Relaxed structures from a DFT study of Mg on Ag's site at the 1/2⟨110⟩ edge dislocation in Ag (Fm-3m)

They can include metastable forms and reference structures, such as a clean host or a free molecule. Learned potentials proposed many of the starting structures, and made any amorphous part.

The defect in the dipole's cell (Ag743Mg), relaxed in PBEsol with the first 500 atoms held:
744
Lattice="44.7243 0 0 0.0742 28.0606 2.4825 0 0 9.93" pbc="T T T"
Ag 2.851 1.278 0.74
Ag 5.831 1.37 0.713
Ag 8.823 1.406 0.7
Ag 11.834 1.407 0.698
Ag 14.84 1.382 0.706
Ag 21.371 8.113 0.733
Ag 38.652 0.923 0.821
Ag 41.619 1.02 0.801
Ag 44.594 1.149 0.772
Ag 2.205 8.219 0.763
Ag 18.615 8.267 0.823
Ag 4.942 8.344 0.886
Ag 15.89 8.344 0.969
Ag 7.666 8.354 1.034
Ag 10.408 8.318 1.119
Ag 13.159 8.323 1.093
Ag 7.291 3.689 1.427
Ag 10.323 3.689 1.405
Ag 13.361 3.683 1.412
Ag 16.388 3.652 1.448
Ag 1.283 3.509 1.516
Ag 19.396 3.549 1.497
Ag 4.277 3.631 1.471
Ag 28.517 10.221 1.529
Ag 31.339 10.193 1.513
Ag 34.165 10.188 1.512
Ag 36.99 10.206 1.524
Ag 39.812 10.262 1.542
Ag 34.188 3.17 1.587
Ag 37.128 3.201 1.586
Ag 40.073 3.27 1.574
Ag 43.03 3.377 1.551
Ag 25.702 10.288 1.553
Ag 22.903 10.407 1.585
Ag 42.62 10.367 1.566
Ag 0.684 10.513 1.605
Ag 20.121 10.562 1.635
Ag 39.712 17.345 1.584
Ag 3.462 10.659 1.667
Ag 6.243 10.733 1.748
Ag 17.342 10.686 1.708
Ag 42.49 17.479 1.653
Ag 0.55 17.631 1.697
Ag 3.353 17.748 1.724
Ag 6.171 17.817 1.743
Ag 14.646 17.824 1.748
Ag 9.02 10.729 1.817
Ag 11.79 10.718 1.832
Ag 14.562 10.723 1.789
Ag 8.997 17.844 1.758
Ag 11.822 17.844 1.761
Ag 8.808 5.973 2.09
Ag 11.844 5.965 2.076
Ag 14.892 5.957 2.115
Ag 17.975 5.896 2.209
Ag 5.738 5.956 2.161
Ag 41.464 5.625 2.344
Ag 23.972 5.651 2.331
Ag 44.409 5.737 2.311
Ag 21.005 5.773 2.288
Ag 2.676 5.865 2.253
Ag 38.246 19.675 2.345
Ag 29.819 5.511 2.363
Ag 32.726 5.492 2.366
Ag 35.631 5.503 2.367
Ag 38.542 5.545 2.361
Ag 26.904 5.562 2.354
Ag 35.565 12.558 2.35
Ag 38.371 12.588 2.378
Ag 41.173 12.672 2.41
Ag 43.964 12.809 2.443
Ag 7.437 27.154 2.445
Ag 10.408 27.176 2.444
Ag 13.383 27.163 2.445
Ag 2.026 12.96 2.481
Ag 18.78 12.996 2.5
Ag 4.818 13.067 2.527
Ag 40.976 19.775 2.482
Ag 40.269 26.726 2.541
Ag 43.249 26.849 2.509
Ag 1.503 26.981 2.479
Ag 4.472 27.089 2.455
Ag 7.614 13.105 2.576
Ag 10.404 13.104 2.605
Ag 13.193 13.098 2.594
Ag 15.985 13.076 2.55
Ag 43.745 19.926 2.555
Ag 1.839 20.052 2.575
Ag 4.688 20.14 2.578
Ag 7.549 20.188 2.581
Ag 10.413 20.203 2.584
Ag 13.275 20.193 2.583
Ag 37.287 26.649 2.564
Ag 1.36 1.215 3.238
Ag 4.34 1.331 3.207
Ag 7.325 1.394 3.187
Ag 10.328 1.41 3.181
Ag 13.339 1.399 3.183
Ag 16.335 1.353 3.197
Ag 31.307 7.837 3.17
Ag 34.17 7.833 3.171
Ag 25.595 7.933 3.179
Ag 28.447 7.867 3.174
Ag 37.033 7.854 3.174
Ag 39.893 7.911 3.177
Ag 22.768 8.042 3.195
Ag 42.737 8.008 3.181
Ag 0.821 8.142 3.21
Ag 36.953 14.933 3.188
Ag 39.749 14.986 3.238
Ag 37.169 0.891 3.308
Ag 40.134 0.966 3.295
Ag 43.105 1.082 3.269
Ag 19.987 8.192 3.252
Ag 3.578 8.291 3.299
Ag 42.539 15.107 3.282
Ag 0.601 15.26 3.319
Ag 17.251 8.322 3.375
Ag 6.304 8.363 3.445
Ag 3.395 15.386 3.351
Ag 6.198 15.457 3.383
Ag 9.004 15.478 3.409
Ag 11.808 15.476 3.415
Ag 14.612 15.46 3.395
Ag 0.195 22.325 3.434
Ag 3.134 22.431 3.405
Ag 6.052 22.502 3.391
Ag 8.961 22.537 3.387
Ag 11.866 22.54 3.388
Ag 14.774 22.515 3.392
Ag 14.527 8.338 3.522
Ag 41.941 22.197 3.485
Ag 9.034 8.334 3.572
Ag 11.785 8.315 3.603
Ag 38.895 22.092 3.571
Ag 5.781 3.67 3.93
Ag 8.806 3.692 3.894
Ag 11.843 3.686 3.887
Ag 14.876 3.675 3.91
Ag 41.549 3.32 4.047
Ag 44.516 3.442 4.017
Ag 2.778 3.575 3.977
Ag 17.894 3.609 3.955
Ag 27.108 10.249 4.022
Ag 29.928 10.204 4.002
Ag 32.752 10.188 3.993
Ag 35.578 10.193 3.999
Ag 38.402 10.228 4.015
Ag 24.3 10.341 4.05
Ag 41.218 10.309 4.035
Ag 38.321 17.31 4.025
Ag 35.658 3.181 4.069
Ag 38.599 3.23 4.064
Ag 44.016 10.436 4.065
Ag 21.511 10.482 4.09
Ag 2.073 10.59 4.115
Ag 41.101 17.405 4.104
Ag 18.733 10.634 4.151
Ag 4.852 10.708 4.189
Ag 15.952 10.715 4.233
Ag 43.88 17.557 4.16
Ag 1.949 17.695 4.195
Ag 4.76 17.789 4.216
Ag 7.584 17.835 4.234
Ag 10.41 17.846 4.244
Ag 13.234 17.837 4.239
Ag 43.327 24.556 4.23
Ag 1.575 24.684 4.197
Ag 4.529 24.784 4.176
Ag 7.472 24.844 4.168
Ag 10.412 24.866 4.168
Ag 13.353 24.854 4.169
Ag 7.633 10.738 4.27
Ag 10.406 10.721 4.314
Ag 13.175 10.72 4.3
Ag 40.337 24.427 4.273
Ag 16.433 5.937 4.64
Ag 7.278 5.972 4.6
Ag 10.327 5.968 4.559
Ag 13.363 5.963 4.571
Ag 19.499 5.839 4.736
Ag 4.199 5.92 4.693
Ag 28.363 5.532 4.842
Ag 31.273 5.498 4.847
Ag 34.178 5.494 4.849
Ag 37.086 5.52 4.848
Ag 25.441 5.602 4.827
Ag 40.001 5.581 4.837
Ag 22.495 5.708 4.795
Ag 42.932 5.678 4.812
Ag 1.173 5.801 4.769
Ag 34.163 12.555 4.823
Ag 36.968 12.568 4.845
Ag 39.773 12.623 4.877
Ag 42.57 12.736 4.909
Ag 0.633 12.886 4.944
Ag 39.609 19.711 4.902
Ag 2.988 27.04 4.948
Ag 5.954 27.127 4.931
Ag 14.869 27.143 4.93
Ag 8.922 27.17 4.926
Ag 11.896 27.174 4.927
Ag 3.421 13.022 4.986
Ag 17.383 13.045 5.007
Ag 6.216 13.094 5.035
Ag 42.354 19.851 5.01
Ag 38.779 26.68 5.037
Ag 41.759 26.784 5.008
Ag 44.739 26.916 4.976
Ag 9.01 13.107 5.078
Ag 11.798 13.101 5.087
Ag 14.588 13.092 5.058
Ag 0.425 19.994 5.052
Ag 3.261 20.101 5.06
Ag 6.118 20.168 5.062
Ag 8.981 20.199 5.065
Ag 11.844 20.201 5.067
Ag 14.705 20.178 5.064
Ag 44.594 1.149 5.736
Ag 2.851 1.278 5.705
Ag 5.831 1.37 5.678
Ag 8.823 1.406 5.665
Ag 11.834 1.407 5.663
Ag 14.84 1.382 5.671
Ag 29.877 7.848 5.654
Ag 32.739 7.832 5.652
Ag 35.602 7.84 5.655
Ag 27.019 7.895 5.659
Ag 38.464 7.878 5.658
Ag 24.177 7.982 5.667
Ag 41.318 7.954 5.66
Ag 21.371 8.113 5.698
Ag 44.147 8.07 5.673
Ag 2.206 8.219 5.728
Ag 38.352 14.95 5.695
Ag 41.145 15.039 5.744
Ag 38.651 0.923 5.786
Ag 41.619 1.02 5.766
Ag 18.615 8.267 5.788
Ag 43.932 15.184 5.784
Ag 1.997 15.329 5.818
Ag 4.796 15.429 5.849
Ag 4.942 8.344 5.851
Ag 15.89 8.344 5.934
Ag 16.013 15.44 5.86
Ag 7.601 15.472 5.88
Ag 10.407 15.479 5.898
Ag 13.21 15.471 5.89
Ag 43.437 22.262 5.939
Ag 1.668 22.382 5.9
Ag 4.594 22.471 5.879
Ag 7.507 22.523 5.871
Ag 10.414 22.542 5.87
Ag 13.32 22.531 5.872
Ag 7.666 8.354 5.999
Ag 40.428 22.137 6.005
Ag 10.408 8.318 6.084
Ag 13.159 8.323 6.058
Ag 4.277 3.631 6.436
Ag 7.291 3.689 6.392
Ag 10.324 3.689 6.37
Ag 13.361 3.683 6.378
Ag 16.388 3.652 6.413
Ag 40.073 3.27 6.54
Ag 43.03 3.377 6.516
Ag 1.283 3.509 6.481
Ag 19.396 3.549 6.462
Ag 28.517 10.221 6.494
Ag 31.34 10.193 6.478
Ag 34.165 10.188 6.477
Ag 36.99 10.206 6.489
Ag 25.702 10.289 6.518
Ag 39.812 10.262 6.507
Ag 42.62 10.367 6.531
Ag 39.712 17.345 6.549
Ag 34.188 3.17 6.552
Ag 37.128 3.201 6.55
Ag 22.903 10.407 6.55
Ag 0.684 10.512 6.57
Ag 20.121 10.562 6.6
Ag 3.462 10.659 6.632
Ag 42.49 17.479 6.618
Ag 8.942 24.859 6.65
Ag 6.243 10.733 6.713
Ag 17.343 10.687 6.673
Ag 0.55 17.631 6.662
Ag 3.353 17.748 6.689
Ag 6.171 17.817 6.708
Ag 8.997 17.844 6.723
Ag 11.822 17.844 6.725
Ag 14.646 17.824 6.713
Ag 41.834 24.489 6.733
Ag 0.092 24.622 6.695
Ag 3.054 24.738 6.667
Ag 6.001 24.819 6.653
Ag 14.825 24.834 6.654
Ag 11.883 24.864 6.651
Ag 9.02 10.73 6.781
Ag 11.79 10.718 6.797
Ag 14.563 10.723 6.754
Ag 38.835 24.379 6.779
Ag 11.843 5.965 7.041
Ag 5.738 5.956 7.126
Ag 8.807 5.973 7.055
Ag 14.893 5.957 7.08
Ag 2.676 5.865 7.218
Ag 17.974 5.896 7.174
Ag 29.819 5.511 7.328
Ag 32.726 5.492 7.331
Ag 35.631 5.503 7.332
Ag 38.542 5.546 7.326
Ag 26.904 5.562 7.319
Ag 41.464 5.625 7.309
Ag 23.972 5.651 7.296
Ag 44.409 5.737 7.276
Ag 21.005 5.773 7.252
Ag 35.565 12.558 7.314
Ag 38.371 12.589 7.343
Ag 38.246 19.675 7.31
Ag 41.173 12.673 7.375
Ag 43.964 12.809 7.408
Ag 2.026 12.96 7.446
Ag 40.976 19.775 7.447
Ag 1.503 26.981 7.444
Ag 4.472 27.089 7.42
Ag 7.437 27.154 7.41
Ag 10.408 27.176 7.409
Ag 13.383 27.163 7.411
Ag 18.78 12.996 7.465
Ag 4.818 13.067 7.492
Ag 7.614 13.105 7.541
Ag 15.985 13.076 7.515
Ag 43.745 19.926 7.52
Ag 1.839 20.052 7.54
Ag 4.688 20.14 7.543
Ag 7.549 20.188 7.546
Ag 10.413 20.203 7.549
Ag 13.275 20.193 7.548
Ag 37.287 26.649 7.529
Ag 40.269 26.726 7.506
Ag 43.249 26.849 7.474
Ag 10.404 13.104 7.57
Ag 13.192 13.098 7.559
Ag 10.327 1.41 8.146
Ag 13.339 1.398 8.148
Ag 31.307 7.837 8.135
Ag 34.17 7.833 8.136
Ag 25.595 7.933 8.144
Ag 28.447 7.867 8.139
Ag 37.033 7.854 8.139
Ag 39.893 7.911 8.141
Ag 42.737 8.008 8.146
Ag 43.105 1.082 8.234
Ag 1.36 1.215 8.203
Ag 4.34 1.331 8.172
Ag 7.325 1.394 8.152
Ag 16.335 1.353 8.162
Ag 22.768 8.043 8.16
Ag 0.821 8.142 8.175
Ag 19.987 8.192 8.217
Ag 36.954 14.932 8.153
Ag 39.749 14.986 8.203
Ag 42.539 15.107 8.247
Ag 37.169 0.891 8.273
Ag 40.134 0.966 8.26
Ag 3.578 8.291 8.264
Ag 17.251 8.322 8.34
Ag 0.601 15.26 8.284
Ag 3.395 15.386 8.316
Ag 6.198 15.457 8.348
Ag 6.304 8.363 8.41
Ag 9.004 15.478 8.374
Ag 11.808 15.476 8.38
Ag 14.612 15.46 8.36
Ag 41.941 22.198 8.45
Ag 0.196 22.325 8.399
Ag 3.134 22.43 8.37
Ag 6.052 22.502 8.356
Ag 8.961 22.537 8.352
Ag 11.866 22.54 8.353
Ag 14.774 22.515 8.357
Ag 9.034 8.333 8.537
Ag 14.527 8.338 8.487
Ag 38.895 22.092 8.536
Ag 11.785 8.315 8.568
Ag 2.778 3.575 8.942
Ag 17.894 3.609 8.92
Ag 5.782 3.67 8.895
Ag 8.805 3.692 8.86
Ag 11.843 3.686 8.852
Ag 14.877 3.675 8.874
Ag 35.658 3.181 9.034
Ag 38.599 3.23 9.029
Ag 41.55 3.319 9.012
Ag 44.516 3.442 8.982
Ag 27.108 10.249 8.987
Ag 29.928 10.204 8.967
Ag 32.752 10.188 8.958
Ag 35.578 10.193 8.964
Ag 38.402 10.228 8.98
Ag 24.3 10.341 9.015
Ag 41.218 10.309 9
Ag 44.016 10.436 9.03
Ag 38.321 17.309 8.989
Ag 21.51 10.483 9.055
Ag 2.073 10.59 9.08
Ag 18.732 10.634 9.116
Ag 41.101 17.405 9.068
Ag 43.88 17.557 9.124
Ag 4.529 24.783 9.141
Ag 7.472 24.844 9.133
Ag 10.413 24.866 9.133
Ag 13.353 24.854 9.134
Ag 4.852 10.708 9.154
Ag 7.633 10.737 9.235
Ag 15.952 10.715 9.198
Ag 1.949 17.695 9.159
Ag 4.761 17.789 9.18
Ag 7.584 17.835 9.198
Ag 10.41 17.847 9.208
Ag 13.234 17.837 9.203
Ag 40.337 24.427 9.238
Ag 43.327 24.556 9.195
Ag 1.575 24.684 9.162
Ag 10.405 10.721 9.279
Ag 13.175 10.721 9.265
Ag 10.328 5.968 9.524
Ag 13.363 5.963 9.535
Ag 16.434 5.937 9.606
Ag 7.278 5.973 9.566
Ag 1.173 5.801 9.734
Ag 19.5 5.839 9.701
Ag 4.199 5.92 9.658
Ag 28.363 5.532 9.807
Ag 31.273 5.498 9.812
Ag 34.178 5.494 9.814
Ag 37.086 5.52 9.813
Ag 25.441 5.602 9.792
Ag 40.001 5.581 9.802
Ag 22.495 5.708 9.76
Ag 42.932 5.678 9.777
Ag 34.163 12.555 9.788
Ag 36.968 12.568 9.81
Ag 39.773 12.623 9.842
Ag 42.57 12.736 9.874
Ag 0.633 12.886 9.909
Ag 39.609 19.711 9.866
Ag 44.739 26.916 9.94
Ag 2.988 27.04 9.912
Ag 5.954 27.127 9.895
Ag 14.869 27.143 9.894
Ag 8.921 27.17 9.89
Ag 11.896 27.174 9.892
Ag 3.421 13.022 9.951
Ag 17.383 13.045 9.972
Ag 6.216 13.094 10
Ag 9.01 13.106 10.043
Ag 14.588 13.092 10.023
Ag 42.354 19.851 9.974
Ag 0.425 19.994 10.016
Ag 3.261 20.101 10.024
Ag 6.118 20.168 10.026
Ag 8.981 20.199 10.029
Ag 11.844 20.201 10.031
Ag 14.705 20.178 10.028
Ag 38.779 26.68 10.001
Ag 41.759 26.784 9.972
Ag 11.798 13.101 10.052
Ag 29.877 7.848 10.619
Ag 32.739 7.832 10.617
Ag 35.602 7.84 10.62
Ag 27.019 7.895 10.624
Ag 38.464 7.878 10.623
Ag 24.177 7.982 10.632
Ag 41.318 7.954 10.625
Ag 44.147 8.07 10.638
Ag 38.352 14.95 10.66
Ag 41.145 15.039 10.708
Ag 43.932 15.184 10.748
Ag 1.997 15.329 10.782
Ag 4.796 15.429 10.813
Ag 16.014 15.439 10.824
Ag 7.601 15.472 10.844
Ag 4.595 22.471 10.843
Ag 7.507 22.523 10.835
Ag 10.414 22.542 10.834
Ag 13.32 22.531 10.836
Ag 10.406 15.479 10.862
Ag 13.21 15.471 10.854
Ag 43.437 22.262 10.903
Ag 1.668 22.382 10.864
Ag 40.428 22.137 10.969
Ag 3.054 24.739 11.631
Ag 6.002 24.819 11.617
Ag 14.825 24.834 11.618
Ag 8.943 24.859 11.614
Ag 11.883 24.864 11.615
Ag 38.835 24.379 11.743
Ag 41.834 24.489 11.697
Ag 0.092 24.622 11.659
Ag 17.829 1.31 0.727
Ag 26.769 0.945 0.814
Ag 29.738 0.881 0.824
Ag 32.713 0.859 0.826
Ag 35.687 0.871 0.828
Ag 23.796 1.052 0.791
Ag 20.814 1.186 0.759
Ag 22.385 3.413 1.538
Ag 28.304 3.215 1.581
Ag 31.247 3.175 1.585
Ag 25.353 3.294 1.566
Ag 25.829 17.368 1.585
Ag 23.051 17.513 1.651
Ag 20.267 17.664 1.695
Ag 17.463 17.768 1.725
Ag 32.771 19.718 2.148
Ag 30.021 19.706 2.198
Ag 35.52 19.689 2.206
Ag 32.761 12.556 2.338
Ag 27.294 19.693 2.334
Ag 27.155 12.61 2.385
Ag 29.958 12.569 2.353
Ag 24.357 12.705 2.421
Ag 21.567 12.852 2.457
Ag 24.566 19.805 2.478
Ag 21.797 19.96 2.549
Ag 25.293 26.753 2.532
Ag 22.309 26.883 2.499
Ag 19.327 27.015 2.47
Ag 16.355 27.112 2.451
Ag 18.98 20.079 2.571
Ag 16.134 20.155 2.578
Ag 31.277 26.63 2.57
Ag 34.291 26.626 2.573
Ag 28.277 26.665 2.559
Ag 19.321 1.253 3.226
Ag 28.582 14.949 3.191
Ag 31.373 14.935 3.153
Ag 34.161 14.928 3.152
Ag 25.787 15.01 3.243
Ag 28.253 0.907 3.303
Ag 31.228 0.869 3.309
Ag 34.201 0.861 3.31
Ag 25.284 0.992 3.287
Ag 22.304 1.12 3.26
Ag 22.997 15.143 3.286
Ag 20.21 15.297 3.323
Ag 17.415 15.406 3.359
Ag 20.622 22.358 3.429
Ag 17.689 22.455 3.403
Ag 23.598 22.232 3.479
Mg 26.678 22.103 3.582
Ag 29.764 22.076 3.658
Ag 32.793 22.068 3.679
Ag 35.824 22.059 3.652
Ag 29.999 17.314 3.949
Ag 32.77 17.315 3.919
Ag 35.542 17.299 3.949
Ag 23.872 3.349 4.037
Ag 20.892 3.482 4.002
Ag 27.221 17.329 4.025
Ag 26.83 3.25 4.057
Ag 29.776 3.191 4.066
Ag 32.719 3.17 4.069
Ag 24.44 17.432 4.103
Ag 21.662 17.593 4.158
Ag 18.867 17.723 4.194
Ag 16.056 17.801 4.219
Ag 22.222 24.592 4.223
Ag 19.251 24.717 4.191
Ag 16.298 24.805 4.175
Ag 34.305 24.344 4.348
Ag 28.242 24.368 4.318
Ag 31.273 24.354 4.348
Ag 37.33 24.351 4.319
Ag 25.221 24.451 4.264
Ag 31.394 19.717 4.643
Ag 34.148 19.708 4.646
Ag 28.653 19.698 4.743
Ag 31.36 12.561 4.824
Ag 36.885 19.672 4.753
Ag 25.755 12.65 4.886
Ag 28.556 12.584 4.851
Ag 22.961 12.775 4.921
Ag 25.928 19.728 4.899
Ag 17.84 27.07 4.942
Ag 20.174 12.929 4.96
Ag 23.187 19.885 5.006
Ag 20.394 20.026 5.046
Ag 26.785 26.702 5.027
Ag 23.796 26.82 4.999
Ag 20.815 26.953 4.966
Ag 17.559 20.123 5.058
Ag 29.782 26.649 5.051
Ag 32.787 26.628 5.056
Ag 35.793 26.633 5.053
Ag 32.767 14.932 5.63
Ag 35.557 14.927 5.649
Ag 20.814 1.187 5.725
Ag 17.828 1.31 5.693
Ag 29.978 14.94 5.651
Ag 27.185 14.972 5.699
Ag 24.391 15.069 5.748
Ag 26.769 0.944 5.778
Ag 29.737 0.88 5.789
Ag 32.714 0.86 5.793
Ag 35.687 0.872 5.793
Ag 23.797 1.051 5.756
Ag 21.605 15.223 5.788
Ag 18.814 15.359 5.823
Ag 22.106 22.298 5.931
Ag 19.155 22.412 5.897
Ag 16.231 22.49 5.878
Ag 25.118 22.162 6.005
Ag 28.236 22.087 6.126
Ag 37.356 22.066 6.1
Ag 31.278 22.071 6.157
Ag 34.301 22.063 6.156
Ag 31.385 17.316 6.409
Ag 34.156 17.308 6.409
Ag 28.304 3.214 6.546
Ag 31.247 3.175 6.55
Ag 25.353 3.294 6.532
Ag 22.386 3.413 6.503
Ag 28.611 17.315 6.465
Ag 36.931 17.295 6.466
Ag 25.83 17.364 6.554
Ag 23.053 17.514 6.616
Ag 20.268 17.665 6.66
Ag 17.463 17.768 6.69
Ag 23.717 24.521 6.723
Ag 20.734 24.658 6.688
Ag 17.773 24.766 6.664
Ag 32.79 24.349 6.835
Ag 35.819 24.342 6.819
Ag 26.725 24.394 6.764
Ag 29.76 24.36 6.82
Ag 32.772 19.718 7.113
Ag 30.023 19.706 7.163
Ag 35.52 19.689 7.171
Ag 29.958 12.569 7.317
Ag 32.761 12.556 7.303
Ag 27.294 19.697 7.302
Ag 27.155 12.61 7.35
Ag 24.356 12.706 7.386
Ag 21.568 12.853 7.422
Ag 24.565 19.803 7.445
Ag 19.326 27.016 7.436
Ag 16.354 27.112 7.416
Ag 21.797 19.961 7.515
Ag 18.98 20.08 7.536
Ag 16.133 20.155 7.544
Ag 31.283 26.634 7.538
Ag 34.293 26.627 7.539
Ag 28.277 26.663 7.521
Ag 25.293 26.751 7.494
Ag 22.307 26.884 7.465
Ag 31.374 14.934 8.117
Ag 34.162 14.928 8.117
Ag 22.307 1.117 8.223
Ag 19.321 1.252 8.191
Ag 28.582 14.949 8.156
Ag 25.787 15.009 8.21
Ag 28.253 0.905 8.268
Ag 31.224 0.865 8.272
Ag 34.201 0.861 8.276
Ag 25.284 0.992 8.252
Ag 22.998 15.144 8.251
Ag 20.211 15.297 8.288
Ag 17.415 15.406 8.324
Ag 23.598 22.23 8.443
Ag 20.627 22.359 8.395
Ag 17.691 22.455 8.368
Ag 26.661 22.114 8.533
Ag 29.763 22.073 8.628
Ag 32.787 22.068 8.644
Ag 35.823 22.059 8.617
Ag 30 17.312 8.912
Ag 32.771 17.315 8.884
Ag 35.542 17.299 8.914
Ag 26.83 3.25 9.022
Ag 29.776 3.19 9.031
Ag 32.718 3.168 9.033
Ag 23.872 3.349 9.001
Ag 20.893 3.481 8.967
Ag 27.221 17.331 8.991
Ag 24.441 17.435 9.069
Ag 21.662 17.593 9.123
Ag 16.297 24.805 9.14
Ag 18.867 17.722 9.158
Ag 16.056 17.801 9.184
Ag 25.221 24.454 9.224
Ag 22.226 24.591 9.187
Ag 19.252 24.717 9.157
Ag 34.305 24.344 9.314
Ag 28.233 24.365 9.274
Ag 31.27 24.352 9.314
Ag 37.33 24.351 9.284
Ag 31.396 19.716 9.607
Ag 34.148 19.708 9.611
Ag 28.659 19.689 9.707
Ag 36.885 19.672 9.717
Ag 28.556 12.584 9.815
Ag 31.36 12.559 9.789
Ag 25.754 12.649 9.852
Ag 22.961 12.774 9.886
Ag 20.174 12.929 9.925
Ag 25.934 19.735 9.861
Ag 20.817 26.952 9.932
Ag 17.84 27.069 9.907
Ag 23.189 19.885 9.97
Ag 20.394 20.025 10.011
Ag 17.559 20.122 10.023
Ag 29.773 26.641 10.013
Ag 32.786 26.627 10.022
Ag 35.793 26.632 10.018
Ag 26.784 26.703 9.99
Ag 23.802 26.814 9.963
Ag 29.98 14.936 10.614
Ag 32.768 14.932 10.595
Ag 35.557 14.927 10.614
Ag 27.185 14.971 10.664
Ag 24.391 15.07 10.713
Ag 21.604 15.222 10.752
Ag 18.814 15.359 10.788
Ag 16.231 22.489 10.843
Ag 22.108 22.296 10.9
Ag 19.156 22.411 10.86
Ag 25.118 22.167 10.954
Ag 28.208 22.082 11.06
Ag 31.276 22.07 11.124
Ag 34.302 22.063 11.118
Ag 37.356 22.066 11.064
Ag 28.614 17.308 11.429
Ag 31.386 17.316 11.374
Ag 34.156 17.308 11.375
Ag 36.931 17.296 11.431
Ag 17.773 24.766 11.629
Ag 26.725 24.398 11.738
Ag 23.724 24.518 11.69
Ag 20.737 24.657 11.652
Ag 32.786 24.347 11.799
Ag 35.819 24.342 11.784
Ag 29.745 24.35 11.781
